Computed values

Al$_{\mathrm{Ti}}$-F$_{\mathrm{O}}$ in rutile titanium dioxide (P4$_{2}$/mnm) (charge -1, spin 1/2, about C1 symmetry, nucleus: Ti with 6 O at 1.92 to 2.00 Å, 3.57 Å from the atom with the most spin, mean of 2 alike) was studied in DD-PBE0 on HSE06 geometries (remark: not checked against measurements), where its nuclear quadrupole coupling constant C$_{Q}$ of ⁴⁷Ti equals -13.0 MHz.